Calculated properties

ScSb₃Te₆ (space group R-3m, rhombohedral), antimony-on-tellurium antisite, Wyckoff position 6c at (0, 0, 0.21)
functional: r²SCAN+rVV10 with HSE06 band edges
number of unpaired electrons (q = 0): 1
number of unpaired electrons (q = -1): 0.00